Calculated properties

r²SCAN+rVV10 gives lanthanum replacing hafnium paired with a vacancy of oxygen at the 180-degree domain wall on (010) in polar orthorhombic (Pca21) HfO2 (for a complex in the +1 charge state at (0, 0, 0) and (-0.25, -0.25, 0.25) of the nonpolar parent cell, 3-fold oxygen site, one complex per 53 Å² of Pbca-like wall, tetragonal distortion inverted, polar layers in registry) a smallest La bond length, most stable domain-wall configuration of 2.27 angstrom, a q_Bader(La) at the most stable domain-wall site of 2.13 e, a minimum La bond length in the lower-energy domain of 2.26 angstrom and a QTAIM (Bader) net charge of La in its favored domain of 2.11 e. r²SCAN+rVV10 predicts that La in place of Hf paired with a vacancy of O at the 180° domain wall on (100) in polar orthorhombic (Pca21) Hf0.5Zr0.5O2 (with the tetragonal pattern reversed and the polar layers in register, cations ordered in planes that alternate along c, charge +1, defect at (0, 0, 0) and (0.25, -0.25, -0.25) of the non-polar parent's cell, 3-fold O site, one defect per 51 Å² of wall) (remark: the defect changes its form as the wall passes) has a smallest La bond length, most stable domain-wall configuration of 2.19 angstrom, a q_Bader(La) at the most stable domain-wall site of 2.12 e, a minimum La bond length in the lower-energy domain of 2.18 angstrom and a QTAIM (Bader) net charge of La in its favored domain of 2.12 e. r²SCAN+rVV10 gives La replacing Al at the 180° (11-20) DW in wurtzite-phase AlN (IDB in the armchair configuration, defect charge q = 0, DW area of 107 Å² per defect) a smallest La bond length, most stable domain-wall configuration of 2.27 angstrom, a q_Bader(La) at the most stable domain-wall site of 1.80 e, a minimum La bond length in the lower-energy domain of 2.27 angstrom and a QTAIM (Bader) net charge of La in its favored domain of 1.80 e.